Computed values

PET-OMat-S (machine-learned potential) run on rhombohedral ZnZr2N (space group R3m) finished: lowest optical phonon at the zone centre (negative if imaginary) = 103.4 cm⁻¹
DFT-HSE06 run on tetragonal Mo2Ge (space group I4/mcm) finished: volume = 15.1 Å³/atom